DFT results

When AgAl3Sb2Te2 (space group P-4m2, #115) is calculated with GGA-PBEsol, the incompressibility is 52 GPa.
We ran MACE-MPA-0 (machine-learned potential) on lithium cadmium aluminum telluride (LiCdAlTe3) (space group Cm, #8) and found that its incompressibility is 29 GPa.
We ran PET-OMat-S (machine-learned potential) on the Nb-Cr compound Nb5Cr (space group Cmmm, #65) and found that its incompressibility is 179 GPa.
When lithium iridium antimonide (Li2IrSb) (space group F-43m, #216) is calculated with GGA-PBEsol, the incompressibility is 107 GPa.
We ran GGA-PBEsol on the La-Al-Zn-Cd compound La6Al3Zn2Cd (space group Cmmm, #65) and found that its incompressibility is 51 GPa.
When ScPt5Si (space group P4/mmm) is calculated with MACE-MPA-0 (machine-learned potential), the incompressibility is 198 GPa.
When cadmium mercury zinc telluride (CdHgZnTe3) (space group Imm2, #44) is calculated with PET-OMAD-S (machine-learned potential), the incompressibility is 43 GPa.
We ran PET-MAD-S 1.6 (machine-learned potential) on Sc4BiAs2Te (space group Cmmm) and found that its incompressibility is 71 GPa.
We ran GGA-PBEsol on the Y-Cu-Al compound YCuAl (space group C2/m, #12) and found that its incompressibility is 87 GPa.
When the Ti-Rh-Cu compound TiRhCu (space group C2/c, #15) is calculated with GGA-PBEsol, the incompressibility is 194 GPa.
We ran r²SCAN on potassium calcium tin sulfide (K2CaSn2S4) (space group C2/m, #12) and found that its incompressibility is 19 GPa.
When B3AlN3As (space group Cm, #8) is calculated with GGA-PBEsol, the incompressibility is 228 GPa.
We ran GGA-PBEsol on Ti2TaNi (space group P4/mmm) (remark: doubtful: it relaxed to a cell whose proportions differ from the given one's by over 8%) and found that its incompressibility is 163 GPa.
We ran r²SCAN on antiperovskite Ca3NBi (space group Pm-3m) and found that its incompressibility is 59 GPa.
We ran GGA-PBEsol on Rb2SeI6 (space group Fm-3m) and found that its incompressibility is 14 GPa.
We ran DFT-LDA on Ca2OTe (space group P4/nmm, #129) and found that its incompressibility is 62 GPa.
We ran GGA-PBEsol on AuCu2Sn (space group I-4m2) and found that its incompressibility is 129 GPa.
When strontium tin fluoride (SrSnF6) (space group R-3, #148) is calculated with PET-MAD-S 1.6 (machine-learned potential), the incompressibility is 51 GPa.
When Ca4As2ClI (space group R-3m, #166) is calculated with GGA-PBEsol, the incompressibility is 35 GPa.
When barium silver antimonide (BaAgSb) (space group P-6m2, #187) is calculated with r²SCAN, the incompressibility is 44 GPa.
When Nb4Rh4Ga2BiSb (space group I-4, #82) is calculated with HSEsol, the incompressibility is 188 GPa.
We ran PET-OMat-S+D3(BJ) (machine-learned potential) on MgZn7S5Se3 (space group P3m1) and found that its incompressibility is 68 GPa.
When Sr3Ca3GeO8 (space group C2/m, #12) is calculated with SevenNet-0+D3(BJ) (machine-learned potential), the incompressibility is 98 GPa.
We ran GGA-PBEsol on CaLa2ZrO6 (space group R3) and found that its incompressibility is 112 GPa.